We ran DFT-r2SCAN on Al3CuMn2 (P4/mmm, No. 123) and found that its atomic volume is 14 Å³/atom.